First-principles data

substitutional F at the O site in amorphous InGaZnO<sub>4</sub>, at an O site originally bonded to Ga at 1.88 Å, Zn at 2.06 Å, Ga at 2.15 Å, In at 2.18 Å
functional: DFT-r2SCAN
remark: a learned potential made the glass; not checked against measurements; one site in one model; may include the glass's own relaxation; in a larger cell the conduction band may take its electrons
(-1/+1) charge transition level below the CBM: -1.23 eV